1. α-Al2O3, substitutional Se on the O site (SeO), spin-1/2 center with charge +1 and roughly C2 symmetry: HSE (remark: this charge is never the stable one) spin population summed over all Al atoms 0.05 electrons, spin population summed over all O atoms 0.34 electrons, spin population summed over all Se atoms 0.61 electrons
2. wurtzite AlN (space group P63mc), Hg on Al's site, charge +1, spin 1, about Cs symmetry: PBEsol on HSE06 geometries spin population summed over all Al atoms 0.06 electrons, spin population summed over all Hg atoms 0.20 electrons, spin population summed over all N atoms 1.74 electrons